Task: estimate the HSE06 with spin-orbit coupling result for Li2Cu2SiTe3Se in Pnma.
Answer: Eg,dir − Eg (HSE06+SOC) 0.29 eV and Eg(HSE06) − Eg(HSE06+SOC) 0.14 eV